Simulation summary

the gas-phase dissociative ionization e⁻ + AlH2(NiPr2) → AlH(NiPr2)⁺ + H + 2 e⁻ / ωB97M-V//ωB97X-D3(BJ) (remark: not checked against measurements) / thermochemical threshold Eth(0 K): 9.41 eV
dissociative electron attachment to gas-phase CF2ClCF2Cl yielding F⁻ and CF2ClCFCl, parent molecule: 1,2-dichlorotetrafluoroethane / r2SCAN-D4//ωB97X-D3(BJ) (remark: not checked against measurements) / thermochemical threshold Eth(0 K): 1.48 eV
the gas-phase dissociative ionization e⁻ + YMe3 → YMe2 + CH3⁺ + 2 e⁻ / CCSD(T)//ωB97X-D3(BJ) (remark: not checked against measurements) / thermochemical threshold Eth(0 K): 12.63 eV
the gas-phase dissociative ionization e⁻ + Rh(allyl)(CO)3 → Rh(allyl)(CO)2 + CO⁺ + 2 e⁻ / PBE0-D3(BJ)//ωB97X-D3(BJ) (remark: not checked against measurements) / thermochemical threshold Eth(0 K): 14.47 eV